crystal, space group, case, method, result, lab value
pyrite-type HAlO2, -, "(001) facet, 7.1 Å film", MACE-MPA-0 (machine-learned potential), γ_surf 0.70 J m⁻², "HAlO2 (boehmite, Cmcm): mean surface energy = 0.5 J/m²"
ScTaAl2, "Pmn2_1, #31", "(100) facet, 5.7 Å film", DFT (PBEsol), density of electronic states g(E) within roughly 0.2 eV on either side of the Fermi level 0.895 states/eV per atom, -